Simulation summary

Task: estimate the MACE-MPA-0 (machine-learned potential) result for NbO6ScSr2 (Amm2).
Answer: V/N 14.0 Å³ per atom